Simulation summary

Crystal	Case	Theory	Remark	Thermochemical threshold at 0 K [eV]
gas-phase dissociative ionization e⁻ + ReO2(NMe2) → ReO2⁺ + NMe2 + 2 e⁻	-	B2GP-PLYP-D3(BJ)//ωB97X-D3(BJ)	not checked against measurements; a ground state's spin is unsure	13.69
the gas-phase dissociative ionization e⁻ + Te(OH)2 → Te(OH) + OH⁺ + 2 e⁻	-	ωB97M-V//ωB97X-D3(BJ)	not checked against measurements	15.79
dissociative electron attachment to gas-phase SiH<sub>3</sub>(OH) producing SiH<sub>3</sub>⁻ and OH	-	PBE0-D3(BJ)//ωB97X-D3(BJ)	not checked against measurements	3.69
gas-phase dissociative electron attachment e⁻ + MoCpH → MoCp⁻ + H	-	PBE0-D3(BJ)//ωB97X-D3(BJ)	not checked against measurements; a ground state's spin is unsure	2.03
the gas-phase ion-pair formation e⁻ + GeOF2 → GeOF⁺ + F⁻ + e⁻	-	B2GP-PLYP-D3(BJ)//ωB97X-D3(BJ)	not checked against measurements	11.36
gas-phase dissociative electron attachment e⁻ + SnH(NMe2)2 → SnH(NMe2) + NMe2⁻	-	ωB97M-V//ωB97X-D3(BJ)	not checked against measurements	0.50
dissociation of an isolated HfCl<sub>4</sub> molecule into HfCl<sub>3</sub> and Cl⁻ upon capture of a free electron	-	r²SCAN-D4//ωB97X-D3(BJ)	not checked against measurements	1.67
gas-phase dissociative electron attachment e⁻ + WF5(OSiMe3) → WF4(OSiMe3) + F⁻	-	ωB97M-V//ωB97X-D3(BJ)	not checked against measurements	1.55
gas-phase dissociative electron attachment e⁻ + NHMe → CH3 + NH⁻	parent molecule: methylaminyl radical	r²SCAN-D4//ωB97X-D3(BJ)	not checked against measurements	2.92
dissociation of an isolated HfClBr<sub>2</sub> molecule into HfClBr and Br⁻ upon capture of a free electron	-	CCSD(T)//ωB97X-D3(BJ)	not checked against measurements	1.15
gas-phase dissociative electron attachment e⁻ + MoCp2Br → MoCpBr + Cp⁻	-	PBE0-D3(BJ)//ωB97X-D3(BJ)	not checked against measurements	1.84
gas-phase reaction e + CCl<sub>2</sub>Br<sub>2</sub> → CCl<sub>2</sub>Br + Br⁺ + 2e	-	PBE0-D3(BJ)//ωB97X-D3(BJ)	-	13.89
the gas-phase dissociative electron attachment e⁻ + GeCl2(OH)2 → GeCl(OH)2⁻ + Cl	-	CCSD(T)//ωB97X-D3(BJ)	not checked against measurements	0.95
gas-phase dissociative ionization e⁻ + MoCp(NH2)2 → MoCp(NH2) + NH2⁺ + 2 e⁻	-	r²SCAN-D4//ωB97X-D3(BJ)	not checked against measurements; a ground state's spin is unsure	14.23
gas-phase DI channel e⁻ + SbCl<sub>2</sub>(SH) → 2e⁻ + SbCl(SH)⁺ + Cl	-	CCSD(T)//ωB97X-D3(BJ)	not checked against measurements	11.07
reaction WOBr3(g) + e⁻ → WBr3⁺(g) + O(g) + 2e⁻	-	B2GP-PLYP-D3(BJ)//ωB97X-D3(BJ)	not checked against measurements; a ground state's spin is unsure	15.17
gas-phase DEA reaction MnCl(CO)4 + e⁻ → Mn(CO)4 + Cl⁻	-	PBE0-D3(BJ)//ωB97X-D3(BJ)	not checked against measurements; a ground state's spin is unsure	0.18
gas-phase dissociative ionization e⁻ + Fe(CO)3(NMe3) → Fe(CO)3⁺ + NMe3 + 2 e⁻	-	PBE0-D3(BJ)//ωB97X-D3(BJ)	not checked against measurements	8.42
the gas-phase dissociative electron attachment e⁻ + MoCl5(NHMe) → MoCl5 + NHMe⁻	-	ωB97M-V//ωB97X-D3(BJ)	not checked against measurements; far from the other functionals	0.82
gas-phase dissociative ionization e⁻ + Fe(CO)3(CNMe) → Fe(CO)3⁺ + CNMe + 2 e⁻	CNMe: methyl isocyanide	ωB97M-V//ωB97X-D3(BJ)	not checked against measurements; far from the other functionals; a ground state's spin is unsure	8.15
the gas-phase ion-pair formation e⁻ + GaH2(AsH3) → GaH(AsH3)⁺ + H⁻ + e⁻	-	ωB97M-V//ωB97X-D3(BJ)	not checked against measurements	8.45
gas-phase dissociative ionization e⁻ + Ir(EtCp)(CO) → Ir(CO) + EtCp⁺ + 2 e⁻	-	PBE0-D3(BJ)//ωB97X-D3(BJ)	not checked against measurements; a ground state's spin is unsure	11.06
the gas-phase dissociative electron attachment e⁻ + HfF2(NH2) → HfF(NH2)⁻ + F	-	ωB97M-V//ωB97X-D3(BJ)	not checked against measurements	6.30
dissociative electron attachment to gas-phase InH<sub>2</sub>(NiPr<sub>2</sub>) forming NiPr<sub>2</sub>⁻ and InH<sub>2</sub>	-	PBE0-D3(BJ)//ωB97X-D3(BJ)	not checked against measurements	1.89